DFT results

Yb₂CN₂Cl₂ [C2/m, no. 12]
functional: r2SCAN
remark: without LO-TO splitting
highest zone-center phonon: 2101 cm-1

AuRbF₆ [R-3m, no. 166]
functional: HSE06
density: 4.725 g/cm³
lattice constant c: 7.740 Å

RuNiCu5Al [Pmm2], at 8 GPa
functional: r2SCAN
longest distance from Al to its first shell of neighbours: 2.587 Å
change in volume: -3.968 %

AlCdSbSe [R3m, no. 160]
functional: HLE17
hole mass (harmonic mean over directions): 0.239 m_e

Co₂CrGe Heusler alloy, -4.5% biaxial strain in the (110) plane
functional: PET-OMat-S (machine-learned potential)
energy relative to the unstrained cell: 62.84 meV/atom
mean in-plane stress, positive in tension: -20.66 GPa

ZrHfMg₂N₄ [P2/m, no. 10], +2% biaxial strain in the (001) plane, other dimensions held
functional: rev-vdW-DF2
remark: doubtful
electron effective mass: 0.40 m_e

FeIn₂BiO₆ [R3, no. 146]
functional: PBEsol+U
remark: not the ground state
magnetic moment: 0.5 μB/atom

AuNi₆Pt [P4/mmm, no. 123], -2.25% biaxial strain in the (001) plane
functional: PBEsol
strain normal to the (001) plane: 2.715 %

ZnAl₅Sr₄ [Amm2, no. 38]
functional: PBEsol
remark: doubtful: it relaxed to a cell whose proportions differ from the given one's by over 8%
density of states within about 0.2 eV of the Fermi level: 0.657 states/eV per atom

Au₃Li₂Ce [P4/mmm, no. 123]
functional: PBEsol+U
calculated band gap: 0.0 eV

calcium orthogermanate [I4/mmm, no. 139], at 16 GPa
functional: r2SCAN
bulk modulus: 225 GPa

C₈H₈Br₄ [P2₁/c, no. 14], at 1 GPa
functional: HSE06+D3(BJ)
lowest optical phonon at the zone centre (negative if imaginary): 32.51 cm⁻¹

BaGe3Te4 [Pm]
functional: TASK
calculated band gap: 1.0 eV

Pd₃Co [P4/nmm, no. 129], on the lattice of CoNi3
functional: HSE06
calculated band gap: 0.0 eV

yttrium(III) bromide [R-3, no. 148]
functional: rVV10
electron effective mass: 1.47 m_e

Pt₃Co₃Fe [R3m, no. 160], on the lattice of FeCo3Ni3
functional: PBEsol
remark: doubtful
magnetic moment: 0.9 μB/atom

Al6Si5 [R-3c]
functional: PBEsol
remark: without LO-TO splitting
highest zone-center phonon: 433 cm-1

PdCoIn4 [P4/mmm]
functional: PBEsol+DMFT
largest lasting moment of a d shell in the paramagnet: 0.395 μB
largest instantaneous moment of a d shell: 1.427 μB
mass enhancement of the quasiparticles: 1.418

ZnPd₃Sc₄ [P4/mmm, no. 123]
functional: HSE06
remark: doubtful
density of states within about 0.2 eV of the Fermi level: 0.408 states/eV per atom

AlYSi₂ [P-3m1, no. 164]
functional: PBEsol
lattice constant a: 4.112 Å
lattice constant c: 10.47 Å
density: 3.725 g/cm³
mean distance to the nearest neighbour: 2.568 Å

ZrTa₄Te₁₀ [R3m, no. 160]
functional: r²SCAN+rVV10
formation energy: -0.5 eV/atom

Sn₃Ti₂ [Fdd2, no. 43]
functional: PBEsol
density of states within about 0.2 eV of the Fermi level: 0.809 states/eV per atom

tetragonal scheelite bismuth orthovanadate, -2% uniaxial strain along [001]
functional: r2SCAN
hole mass (harmonic mean over directions): 1.115 m_e
energy relative to the unstrained cell: 2.070 meV/atom
uniaxial stress, positive in tension: -2.624 GPa

PbSrCu₂Lu₂Te₆ [Amm2, no. 38]
functional: PBEsol
volume: 27 Å³/atom